Computed values

compound	space group	functional	result
SrCu₃Zr₄O₁₂	Im3̄	r2SCAN+U	average copper spin moment with its induced spin polarisation included 1 Bohr magnetons
Sr₂MnZrSe₅	Cmc2₁	DFT (r2SCAN)	average manganese spin moment with its induced spin polarisation included 4.92 Bohr magnetons
CuB2C8N8	C2/m	r2SCAN+rVV10	average copper spin moment with its induced spin polarisation included 1 Bohr magnetons
EuTl₂	P6₃/mmc	r2SCAN+U	average europium spin moment with its induced spin polarisation included 7.08 Bohr magnetons
Li3Ni2F7	Cmc21	r2SCAN+U	average nickel spin moment with its induced spin polarisation included 2 Bohr magnetons
beta-Cu(H₂PO₂)₂	-	r2SCAN+rVV10	average copper spin moment with its induced spin polarisation included 1 Bohr magnetons
CoTe2	Pa-3	DFT (r2SCAN)	average cobalt spin moment with its induced spin polarisation included 0.97 Bohr magnetons
NiS₆F₂	C2/m	r2SCAN+rVV10	average nickel spin moment with its induced spin polarisation included 2 Bohr magnetons
K₂CoO₂	P2₁/c	DFT (r2SCAN)	average cobalt spin moment with its induced spin polarisation included 2.87 Bohr magnetons
Hf2Mn3Ni	R-3m	DFT (r2SCAN)	average manganese spin moment with its induced spin polarisation included 2.58 Bohr magnetons
AgCl₂	C2/m	r2SCAN+rVV10	average silver spin moment with its induced spin polarisation included 0.90 Bohr magnetons
CaRhIrO₆	P3̄1c	DFT (r2SCAN)	average rhodium spin moment with its induced spin polarisation included 1.12 Bohr magnetons; average iridium spin moment with its induced spin polarisation included 2.2 Bohr magnetons